At the HSE06 on r²SCAN geometries level, a Ga atom (bonded to 5 O; 2.36 Å from the defect) at an O vacancy holding two H (charge +2; as one H on metal and a hydroxyl; the missing O was bonded to 1 In and 2 Ga; nearest metals Ga at 1.9 Å, In at 2.2 Å, Ga at 2.5 Å, Ga at 2.8 Å and Ga at 3.6 Å) in In-Ga-O in the amorphous phase (In:Ga at. ratio 1:2) (remark: such values missed their lab check; a learned potential made the glass) shows a ⁷¹Ga NMR quadrupolar coupling parameter C_Q of 11.8 MHz. According to r2SCAN meta-GGA, a Ga atom (bonded to 5 O; 3.26 Å from the defect) at interstitial H (charge -1; as H on metal; nearest metals Ga at 1.6 Å, In at 2.1 Å, Ga at 3.0 Å, Ga at 3.0 Å and Ga at 3.3 Å) in In-Ga-O in the amorphous phase (In:Ga at. ratio 1:5) (remark: such values missed their lab check; a learned potential made the glass; usually not the lowest form at this charge) has a ⁷¹Ga NMR quadrupolar coupling parameter C_Q of -10.2 MHz and an asymmetry parameter of the nuclear quadrupole interaction of 0.86. At the r2SCAN meta-GGA level, a Ga atom (bonded to 5 O; to 6 O without the defect; 3.26 Å from the defect) at interstitial H (charge -1; as a hydroxyl; nearest metals Ga at 2.5 Å, Ga at 2.5 Å, Ga at 2.7 Å, Ga at 2.9 Å and Ga at 3.1 Å) in amorphous Ga2O3 (remark: such values missed their lab check; a learned potential made the glass; metals trap two of the electrons) shows a ⁷¹Ga NMR quadrupolar coupling parameter C_Q of -6.6 MHz and an asymmetry parameter of the nuclear quadrupole interaction of 0.70. According to LAK on r²SCAN geometries, a Ga atom (bonded to 4 O; 2.33 Å from the defect) at an O vacancy holding two H (charge +2; as one H on metal and a hydroxyl; the missing O was bonded to 1 In and 2 Ga; nearest metals Ga at 1.9 Å, In at 1.9 Å, Ga at 3.1 Å, Ga at 3.2 Å and Ga at 3.6 Å) in amorphous InGaZnO_x (In/Ga/Zn molar ratio 2/3/1) (remark: such values missed their lab check; a learned potential made the glass; includes a lasting rearrangement of the glass) has a ⁷¹Ga NMR quadrupolar coupling parameter C_Q of 18.1 MHz. According to r2SCAN meta-GGA, a Ga atom (bonded to 5 O; 2.62 Å from the defect) at interstitial H (charge -1; as a hydroxyl; nearest metals In at 2.4 Å, Ga at 2.6 Å, In at 2.8 Å, Ga at 3.1 Å and Ga at 3.3 Å) in amorphous In-Ga oxide (In:Ga = 1:1) (remark: such values missed their lab check; a learned potential made the glass; metals trap two of the electrons, and in HSE06 such forms are almost never as stable as charge +1) has a ⁷¹Ga NMR quadrupolar coupling parameter C_Q of 27.9 MHz and an asymmetry parameter of the nuclear quadrupole interaction of 0.68. At the r2SCAN meta-GGA level, a Ga atom (bonded to 5 O at 1.88 to 2.06 Å) in amorphous InGaZnO_x (In/Ga/Zn molar ratio 1/4/1) (no defects, quench #3) (remark: such values missed their lab check; a learned potential made the glass) shows a ⁷¹Ga NMR quadrupolar coupling parameter C_Q of -18.7 MHz and an asymmetry parameter of the nuclear quadrupole interaction of 0.82. According to LAK on r²SCAN geometries, a Ga atom (bonded to 4 O; 3.89 Å from the defect) at interstitial H (charge +1; as a hydroxyl; nearest metals Ga at 2.5 Å, In at 2.7 Å, Zn at 2.8 Å, Ga at 3.1 Å and In at 3.1 Å) in amorphous InGaZnO_x (In/Ga/Zn molar ratio 3/2/1) (remark: such values missed their lab check; a learned potential made the glass; includes a lasting rearrangement of the glass) has a ⁷¹Ga NMR quadrupolar coupling parameter C_Q of 16.0 MHz. According to LAK on r²SCAN geometries, a Ga atom (bonded to 5 O; to 4 O without the defect; 2.39 Å from the defect) at interstitial H (charge +1; as a hydroxyl; nearest metals Ga at 2.4 Å, Ga at 2.4 Å, Ga at 2.6 Å, Zn at 2.7 Å and Zn at 3.1 Å) in amorphous Ga-Zn oxide (Ga:Zn = 5:1) (remark: such values missed their lab check; a learned potential made the glass) has a ⁷¹Ga NMR quadrupolar coupling parameter C_Q of 22.2 MHz. At the HSE06 on r²SCAN geometries level, a Ga atom (bonded to 5 O at 1.84 to 2.07 Å) in amorphous Ga-Zn oxide (Ga:Zn = 1:1) (defect-free, quenched sample 3) (remark: such values missed their lab check; a learned potential made the glass) shows a ⁷¹Ga NMR quadrupolar coupling parameter C_Q of 17.2 MHz. At the r2SCAN meta-GGA level, a Ga atom (bonded to 4 O; 3.16 Å from the defect) at an O vacancy (charge 0; the missing O was bonded to 1 Ga and 3 Zn; nearest metals Zn at 1.6 Å, Ga at 1.6 Å, Zn at 2.4 Å, Zn at 2.4 Å and Ga at 3.2 Å) in amorphous Ga-Zn oxide (Ga:Zn = 1:5) (remark: such values missed their lab check; a learned potential made the glass) shows a ⁷¹Ga NMR quadrupolar coupling parameter C_Q of 15.1 MHz and an asymmetry parameter of the nuclear quadrupole interaction of 0.29. According to r2SCAN meta-GGA, a Ga atom (bonded to 5 O at 1.85 to 2.05 Å) in amorphous In-Ga-Zn oxide (In:Ga:Zn = 1:3:6) (defect-free, quenched sample 5) (remark: such values missed their lab check; a learned potential made the glass) has a ⁷¹Ga NMR quadrupolar coupling parameter C_Q of -10.5 MHz and an asymmetry parameter of the nuclear quadrupole interaction of 0.67. According to r2SCAN meta-GGA, a Ga atom (bonded to 4 O; to 5 O without the defect; 3.26 Å from the defect) at interstitial H (charge +1; as a hydroxyl; nearest metals Zn at 2.3 Å, Zn at 2.5 Å, In at 2.6 Å, In at 2.8 Å and In at 2.8 Å) in amorphous In-Ga-Zn oxide (In:Ga:Zn = 3:1:1) (remark: such values missed their lab check; a learned potential made the glass; includes a lasting rearrangement of the glass) has a ⁷¹Ga NMR quadrupolar coupling parameter C_Q of -13.3 MHz and an asymmetry parameter of the nuclear quadrupole interaction of 0.41.